First-principles data

Task: estimate the r²SCAN result for Ca3P4 [#43] (temp. 600 K).
Answer: third-order anharmonic force in classically sampled thermal configurations as a percent of the harmonic force 28, percentage contribution of four-phonon processes to the scattering of heat-carrying phonons 9 and 100 × κC/(κP + κC) 17

Task: estimate the r²SCAN result for Cu2Al2Se3S [#5] (temp. 300 K).
Answer: third-order anharmonic force in classically sampled thermal configurations as a percent of the harmonic force 20, percentage contribution of four-phonon processes to the scattering of heat-carrying phonons 13 and 100 × κC/(κP + κC) 2

Q: What does r2SCAN+rVV10 give for PbFCl-type BaIF (temp. 600 K)?
A: The third-order anharmonic force in classically sampled thermal configurations as a percent of the harmonic force is 28, the percentage contribution of four-phonon processes to the scattering of heat-carrying phonons is 23 and the 100 × κC/(κP + κC) is 13.

Q: What does r²SCAN give for podlesnoite (BaCa2(CO3)2F2) (temp. 300 K)?
A: The third-order anharmonic force in classically sampled thermal configurations as a percent of the harmonic force is 13, the percentage contribution of four-phonon processes to the scattering of heat-carrying phonons is 13 and the 100 × κC/(κP + κC) is 19.

Q: What does r²SCAN give for BeCdSn2P4 [#82] (temp. 600 K)?
A: The third-order anharmonic force in classically sampled thermal configurations as a percent of the harmonic force is 24, the percentage contribution of four-phonon processes to the scattering of heat-carrying phonons is 15 and the 100 × κC/(κP + κC) is 1.

Q: What does r2SCAN+rVV10 give for HgGeTe [#156] (temp. 300 K)?
A: The third-order anharmonic force in classically sampled thermal configurations as a percent of the harmonic force is 28, the percentage contribution of four-phonon processes to the scattering of heat-carrying phonons is 17 and the 100 × κC/(κP + κC) is 11.

Q: What does r²SCAN give for Ag2Ta4O11 [R-3c] (at 300 K)?
A: The third-order anharmonic force in classically sampled thermal configurations as a percent of the harmonic force is 14, the percentage contribution of four-phonon processes to the scattering of heat-carrying phonons is 24 and the 100 × κC/(κP + κC) is 50.

Q: What does r²SCAN give for CdZnGe2P4 [#82] (temp. 300 K)?
A: The third-order anharmonic force in classically sampled thermal configurations as a percent of the harmonic force is 16, the percentage contribution of four-phonon processes to the scattering of heat-carrying phonons is 9 and the 100 × κC/(κP + κC) is 0.00.

Q: What does r²SCAN give for SrNb8O14 [#55] (temp. 600 K)?
A: The third-order anharmonic force in classically sampled thermal configurations as a percent of the harmonic force is 19, the percentage contribution of four-phonon processes to the scattering of heat-carrying phonons is 18 and the 100 × κC/(κP + κC) is 37.

Q: What does r²SCAN give for CdAl4As4S [#160] (temp. 600 K)?
A: The third-order anharmonic force in classically sampled thermal configurations as a percent of the harmonic force is 24, the percentage contribution of four-phonon processes to the scattering of heat-carrying phonons is 24 and the 100 × κC/(κP + κC) is 2.

Q: What does r2SCAN+U give for NiUO4 [Imma] (at 300 K)?
A: The third-order anharmonic force in classically sampled thermal configurations as a percent of the harmonic force is 14, the percentage contribution of four-phonon processes to the scattering of heat-carrying phonons is 7 and the 100 × κC/(κP + κC) is 7.

Q: What does r²SCAN give for Ti2Ni2GeSb [#122] (temp. 600 K)?
A: The third-order anharmonic force in classically sampled thermal configurations as a percent of the harmonic force is 22, the percentage contribution of four-phonon processes to the scattering of heat-carrying phonons is 6 and the 100 × κC/(κP + κC) is 6.

Task: estimate the r2SCAN+rVV10 result for TiSb3S8 [R-3m] (at 300 K).
Answer: third-order anharmonic force in classically sampled thermal configurations as a percent of the harmonic force 17, percentage contribution of four-phonon processes to the scattering of heat-carrying phonons 6 and 100 × κC/(κP + κC) 5

Q: What does r2SCAN+U give for Fe2O3 [Ia-3] (at 600 K)?
A: The third-order anharmonic force in classically sampled thermal configurations as a percent of the harmonic force is 21, the percentage contribution of four-phonon processes to the scattering of heat-carrying phonons is 6 and the 100 × κC/(κP + κC) is 28.

Task: estimate the r²SCAN result for InSiP3 [#62] (temp. 300 K).
Answer: third-order anharmonic force in classically sampled thermal configurations as a percent of the harmonic force 16, percentage contribution of four-phonon processes to the scattering of heat-carrying phonons 12 and 100 × κC/(κP + κC) 4

Task: estimate the r2SCAN+U result for Cr3O4 [#141] (temp. 600 K).
Answer: third-order anharmonic force in classically sampled thermal configurations as a percent of the harmonic force 22, percentage contribution of four-phonon processes to the scattering of heat-carrying phonons 10 and 100 × κC/(κP + κC) 8